DFT results

Y2GeAs in Cmcm, (001) surface, 4.0 Å film / PET-OMAD-S (machine-learned potential) / surface energy: 1.13 J/m2
Pd$_2$TeSe$_6$ in P-31m, trigonal / r2SCAN meta-GGA / lattice constant a: 6.650 Å / lattice constant c: 5.179 Å / density: 6.816 g/cm³ / mean distance to the nearest neighbour: 2.591 Å / shortest distance between two atoms: 2.567 Å
Ti2Rh5Si in Pbam, Ta substituting for Ti, 25% Ta / HSE06 hybrid DFT / density of states within about 0.4 eV of the Fermi level: 0.239 states/eV per atom
Nb2GaC in R-3m, (11-20) surface, 9.4 Å film / GGA-PBEsol / work function: 3.66 eV
Ba$_6$O$_5$F in C2/m, monoclinic, S$_{O}$ (site 3 of 3), 1 out of 15 / r2SCAN+SOC / density of states within about 0.4 eV of the Fermi level: 0.190 states/eV per atom
La2PtPdP2 in P-6m2 / vdW-DF3-opt1 / density of states within about 0.4 eV of the Fermi level: 0.391 states/eV per atom
Pd$_5$Ag$_4$Zn(110) surface in P4/mmm, tetragonal, d$_{slab}$ = 6.0 Å / HSE12 / work function: 4.70 eV
Ti$_{10}$CuSb$_5$ in C2, monoclinic, V$_{Sb}$ (q = 0) (next to 10 Ti), 32 atoms/cell / DFT-LDA / density of states within about 0.4 eV of the Fermi level: 1.090 states/eV per atom